## H atom transfer from adsorbed CH3CH to the Si-terminated NbSi2(10-12) surface, leaving CH2CH*
r2SCAN+rVV10//rev-vdW-DF2 results
remark: not checked against measurements
reaction energy with each species adsorbed separately: -0.18 eV

## Hf(NH)* dissociation to HfN* + H* on HfN(100) (Hf/N termination)
rev-vdW-DF2 results
remark: this method puts whole depositions too far uphill; the program warned about an electronic state
reaction energy with each species adsorbed separately: 0.05 eV